- orthorhombic zinc metatitanate (Pnma, No. 62): r²SCAN (remark: without LO-TO splitting) highest zone-center phonon frequency 770 cm⁻¹